DFT results

LDA run on TiNiSi-type MnCoSi (100) surface, slab thickness = 8.6 Å (remark: doubtful: it includes the strain energy of another functional's geometry) finished: γ_surf = 2.90 J/m²
LDA run on NiCuAl (110) surface [I4mm], slab thickness = 6.2 Å (remark: doubtful: it includes the strain energy of another functional's geometry) finished: γ_surf = 1.99 J/m²
TPSS run on altaite (PbTe), (001) surface plane, slab thickness = 12.9 Å (remark: doubtful: it includes the strain energy of another functional's geometry) finished: γ_surf = 0.15 J/m²
PBE run on tetragonal zircon BiVO4 [I41/amd], (110) surface, 5.2 Å film finished: γ_surf = 0.35 J/m²
LDA run on TaNbBi2 [Imm2], (010) surface, 3.9 Å film (remark: doubtful: it includes the strain energy of another functional's geometry) finished: γ_surf = 1.13 J/m²
PET-OMAD-S (machine-learned potential) run on HfZrN2 [Pmmn], (100) surface, 7.9 Å film finished: γ_surf = 2.54 J/m²
PBEsol run on ordered Mg0.25Cd0.25Zn0.5S (11-20) surface [P3m1], slab thickness = 7.8 Å finished: γ_surf = 0.44 J/m²
PBE run on MnP-type NiGe (001) surface, slab thickness = 8.5 Å (remark: doubtful: it includes the strain energy of another functional's geometry) finished: γ_surf = 1.40 J/m²